compound & space group & system & theory & remark & result \\
\hline
α-PtO2 & P-3m1 & - & DFT (LDA) & - & directional harmonic mean hole mass ⟨1/m$_h$*⟩⁻¹ 2.362 m_0 \\
In$_3$GaSe$_3$S & Pm & isolated sheet, 1 monolayer & r2SCAN+D3(BJ) & doubtful & directional harmonic mean hole mass ⟨1/m$_h$*⟩⁻¹ 5.926 m_0 \\
InGa$_2$AlO$_6$ & R3 & - & PBE+D3(BJ) & doubtful & directional harmonic mean hole mass ⟨1/m$_h$*⟩⁻¹ 1.490 m_0 \\
ordered Sn$_{0.5}$Ge$_{0.5}$F$_2$ & C222$_1$ & - & r2SCAN+rVV10 & - & directional harmonic mean hole mass ⟨1/m$_h$*⟩⁻¹ 1.701 m_0; excess enthalpy over a mechanical mixture of P41212 SnF$_2$ and P41212 GeF$_2$ 1.095 meV/atom \\
In$_2$Al$_3$As$_4$Sb & Cm & - & DFT-PBE & - & directional harmonic mean hole mass ⟨1/m$_h$*⟩⁻¹ 0.105 m_0; Voigt–Reuss–Hill shear modulus 31.59 GPa; Hill Young's modulus E$_H$ 79.55 GPa; maximum zone-centre vibrational frequency of the computational cell 339.6 cm-1; Poisson's ratio from the Hill-averaged bulk and shear moduli 0.259; empirical-model Hv 4.770 GPa \\
ZrHfGeSiO8 & Pmmm & - & DFT-PBE & - & directional harmonic mean hole mass ⟨1/m$_h$*⟩⁻¹ 2.712 m_0; Voigt–Reuss–Hill shear modulus 100.4 GPa; Hill Young's modulus E$_H$ 258.5 GPa; maximum zone-centre vibrational frequency of the computational cell 865.8 cm-1; Poisson's ratio from the Hill-averaged bulk and shear moduli 0.287; longitudinal wave velocity of the polycrystalline aggregate 7.371 km/s \\
YScAl$_2$N$_4$ & R$\bar{3}$m & - & DFT-PBEsol & - & directional harmonic mean hole mass ⟨1/m$_h$*⟩⁻¹ 0.449 m_0; Voigt–Reuss–Hill shear modulus 128.3 GPa; Hill Young's modulus E$_H$ 320.7 GPa; elastic stiffness coefficient c$_{11}$ 402.9 GPa; elastic stiffness coefficient c$_{12}$ 133.4 GPa \\
HfZr$_2$GeSi$_2$N$_8$ & Pm & - & DFT-PBE & doubtful & directional harmonic mean hole mass ⟨1/m$_h$*⟩⁻¹ 1.533 m_0 \\
In2TeSe & R3m & sheet, 3 layers & PBE+D3(BJ) & - & directional harmonic mean hole mass ⟨1/m$_h$*⟩⁻¹ 1.182 m_0 \\
beta-indium monoselenide & P6$_3$/mmc & isolated sheet, 3 monolayers & PBE+D3(BJ) & - & directional harmonic mean hole mass ⟨1/m$_h$*⟩⁻¹ 2.074 m_0 \\
Al2SeS & P63mc & - & PBE+D3(BJ) & - & directional harmonic mean hole mass ⟨1/m$_h$*⟩⁻¹ 0.508 m_0 \\
Sc2OSSe & P63mc & - & DFT (LDA) & - & directional harmonic mean hole mass ⟨1/m$_h$*⟩⁻¹ 0.417 m_0 \\